First-principles data

| Formula | Symmetry | System | Method | Remark | Result |
|---|---|---|---|---|---|
| kusachiite (Bi₂CuO₄) | - | (001) facet | r2SCAN meta-GGA | - | ionization potential 4.9 eV |
| Cu₃AsTe₄ | I4̄2m | - | r2SCAN meta-GGA | - | volumetric mass density 6.08 g cm⁻³; energy relative to competing phases 6 meV per atom; cohesive energy (E_coh) 3.02 eV atom⁻¹; electronic density of states at the Fermi level N(E_F) 0.29 per eV per atom |
| NdOsGeSi₂ | I4mm | (100) facet | r2SCAN meta-GGA | - | WF 4.2 eV |
| CdNiPt₃O₈ | R3̄m | ion: Cu, by: interstitial, directions: 1 | a search for hops corrected in HSE06 (with a learned potential, which alone relaxed some or all structures) | - | lowest barrier to long-range interstitial Cu migration with the HSE06 hybrid functional 1.51 eV |
| Ho₂InGe₂ | P4/mbm | (110) facet | r2SCAN meta-GGA | - | surface energy 1.0 J m-2 |
| Cs2SeS | P21/c | - | r2SCAN+rVV10 | - | bulk modulus B_0 10 GPa |
| PaVO5 | P21/c | - | r2SCAN meta-GGA | - | computed direct band gap 2.68 eV |
| Pd₇RhS₈ | Pm | (010) facet, slab: large | RPBE | - | OH adsorption energy using the revised PBE functional of Hammer, Hansen and Nørskov 1.13 eV; OOH adsorption energy using the revised PBE functional of Hammer, Hansen and Nørskov 4.55 eV; E_ads(OH) − E_ads(OOH) (RPBE) -3.43 eV |
| Al₃VO₆ | P2/c | (001) facet | r2SCAN+U | - | surface energy 1.7 J m-2 |
| La₄₇MgNi₁₅N | Cm | - | r2SCAN meta-GGA | the magnetic order is undecided | magnetization M 0.0 μB per atom |
| ThGeO | I4₁/amd | (105) facet | r2SCAN meta-GGA | - | adsorption energy of the undissociated NH₃ molecule with the r²SCAN meta-GGA -1.04 eV |
| La₁₆Au₂₃Al₇SiI | P1 | - | r2SCAN meta-GGA | - | volumetric mass density 10.06 g cm⁻³; energy relative to competing phases 49 meV per atom; cohesive energy (E_coh) 4.45 eV atom⁻¹; electronic density of states at the Fermi level N(E_F) 0.61 per eV per atom |